First-principles data

Calculations on B2Mn4Zr in Cmmm, No. 65 with r²SCAN yield a formation enthalpy of -0.35 eV per atom. Calculations on AlW2 in P-3m1, No. 164 with r²SCAN yield a W 5d PDOS at E_F (states/eV/W atom) of 0.60 and an Al 3p PDOS at E_F (states/eV/Al atom) of 0.15. With r2SCAN+rVV10, we obtain for C6H17NO2P2 in P-1 a V_zz(N) of -11.4 ×10²¹ V/m², a (V_xx − V_yy)/V_zz at the N site of 0.23, an absolute value of the nuclear quadrupole coupling constant of nitrogen of 5.64 MHz and a highest nuclear quadrupole resonance frequency of nitrogen of 4.55 MHz. With r2SCAN+rVV10, we obtain for AgNSr6 in C2/m, No. 12 a resistivity–mean free path product along the worst axis of 75.7 ×10⁻¹⁶ Ω m² and a charge-current spin polarization P_j of -7 %.